Relaxed structures from a DFT study of the reaction IrCp(CO)2* → IrCp(CO)* + CO* on Ir(111) precovered with 3.7 NH per nm²

They can include metastable forms and reference structures, such as a clean host or a free molecule. Learned potentials proposed many of the starting structures, and made any amorphous part.

A slab (H6Ir150N6), relaxed in rev-vdW-DF2 with the first 100 atoms held:
162
Lattice="13.643 0 0 -6.8215 11.8152 0 0 0 30" pbc="T T F"
Ir 1.364 0.788 6
Ir 4.093 0.788 6
Ir 6.821 0.788 6
Ir 9.55 0.788 6
Ir 12.279 0.788 6
Ir 0 3.151 6
Ir 2.729 3.151 6
Ir 5.457 3.151 6
Ir 8.186 3.151 6
Ir 10.914 3.151 6
Ir -1.364 5.514 6
Ir 1.364 5.514 6
Ir 4.093 5.514 6
Ir 6.822 5.514 6
Ir 9.55 5.514 6
Ir -2.729 7.877 6
Ir 0 7.877 6
Ir 2.729 7.877 6
Ir 5.457 7.877 6
Ir 8.186 7.877 6
Ir -4.093 10.24 6
Ir -1.364 10.24 6
Ir 1.364 10.24 6
Ir 4.093 10.24 6
Ir 6.822 10.24 6
Ir 0 0 8.228
Ir 2.729 0 8.228
Ir 5.457 0 8.228
Ir 8.186 0 8.228
Ir 10.914 0 8.228
Ir -1.364 2.363 8.228
Ir 1.364 2.363 8.228
Ir 4.093 2.363 8.228
Ir 6.822 2.363 8.228
Ir 9.55 2.363 8.228
Ir -2.729 4.726 8.228
Ir 0 4.726 8.228
Ir 2.729 4.726 8.228
Ir 5.457 4.726 8.228
Ir 8.186 4.726 8.228
Ir -4.093 7.089 8.228
Ir -1.364 7.089 8.228
Ir 1.364 7.089 8.228
Ir 4.093 7.089 8.228
Ir 6.821 7.089 8.228
Ir -5.457 9.452 8.228
Ir -2.729 9.452 8.228
Ir 0 9.452 8.228
Ir 2.729 9.452 8.228
Ir 5.457 9.452 8.228
Ir 0 1.575 10.456
Ir 2.729 1.575 10.456
Ir 5.457 1.575 10.456
Ir 8.186 1.575 10.456
Ir 10.914 1.575 10.456
Ir -1.364 3.938 10.456
Ir 1.364 3.938 10.456
Ir 4.093 3.938 10.456
Ir 6.822 3.938 10.456
Ir 9.55 3.938 10.456
Ir -2.729 6.301 10.456
Ir 0 6.301 10.456
Ir 2.729 6.301 10.456
Ir 5.457 6.301 10.456
Ir 8.186 6.301 10.456
Ir -4.093 8.665 10.456
Ir -1.364 8.665 10.456
Ir 1.364 8.665 10.456
Ir 4.093 8.665 10.456
Ir 6.821 8.665 10.456
Ir -5.457 11.027 10.456
Ir -2.729 11.027 10.456
Ir 0 11.027 10.456
Ir 2.729 11.027 10.456
Ir 5.457 11.027 10.456
Ir 1.364 0.788 12.684
Ir 4.093 0.788 12.684
Ir 6.821 0.788 12.684
Ir 9.55 0.788 12.684
Ir 12.279 0.788 12.684
Ir 0 3.151 12.684
Ir 2.729 3.151 12.684
Ir 5.457 3.151 12.684
Ir 8.186 3.151 12.684
Ir 10.914 3.151 12.684
Ir -1.364 5.514 12.684
Ir 1.364 5.514 12.684
Ir 4.093 5.514 12.684
Ir 6.822 5.514 12.684
Ir 9.55 5.514 12.684
Ir -2.729 7.877 12.684
Ir 0 7.877 12.684
Ir 2.729 7.877 12.684
Ir 5.457 7.877 12.684
Ir 8.186 7.877 12.684
Ir -4.093 10.24 12.684
Ir -1.364 10.24 12.684
Ir 1.364 10.24 12.684
Ir 4.093 10.24 12.684
Ir 6.822 10.24 12.684
Ir 5.462 0.002 14.887
Ir 9.55 2.348 14.9
Ir 1.374 2.358 14.896
Ir 4.097 2.364 14.902
Ir 6.814 2.353 14.902
Ir 12.279 2.356 14.902
Ir -2.727 4.729 14.885
Ir -0.001 4.728 14.895
Ir 2.731 4.729 14.886
Ir 5.454 4.728 14.895
Ir 8.182 4.723 14.893
Ir -1.361 7.098 14.902
Ir 1.376 7.089 14.909
Ir 4.095 7.094 14.9
Ir 6.819 7.093 14.915
Ir 9.541 7.101 14.91
Ir 0.006 9.447 14.906
Ir -5.458 9.455 14.864
Ir -2.732 9.461 14.922
Ir 2.729 9.451 14.873
Ir 5.456 9.457 14.926
Ir -6.815 11.809 14.919
Ir -4.085 11.806 14.926
Ir 1.384 11.789 14.946
Ir 4.091 11.812 14.868
Ir 0.042 1.6 17.063
Ir 2.696 1.619 17.149
Ir 8.138 1.587 17.067
Ir 1.32 3.917 17.077
Ir 6.864 3.917 17.078
Ir -1.375 3.954 17.081
Ir 4.09 3.954 17.148
Ir 9.565 3.952 17.075
Ir 8.176 6.249 17.071
Ir -2.734 6.298 17.073
Ir -0.003 6.302 17.07
Ir -1.377 8.619 17.141
Ir 1.364 8.614 17.133
Ir 5.469 11.052 17.136
Ir 5.479 1.654 17.168
Ir 10.913 1.651 17.158
Ir 2.673 6.262 17.169
Ir 5.484 6.308 17.176
Ir -4.092 8.62 17.166
Ir 6.77 8.625 17.156
Ir 4.123 8.655 17.152
Ir -5.491 11.035 17.15
Ir 0.014 11.043 17.16
Ir -2.75 11.018 17.272
Ir 2.665 11.074 17.288
N 10.986 0.086 18.402
N 4.078 0.897 18.41
N 4.084 5.523 18.41
N 2.722 9.36 18.404
N 8.158 9.422 18.377
N -1.299 10.177 18.421
H 11.019 0.112 19.426
H 4.075 0.93 19.434
H 4.088 5.495 19.433
H 2.724 9.315 19.428
H 8.152 9.41 19.401
H -1.282 10.155 19.445
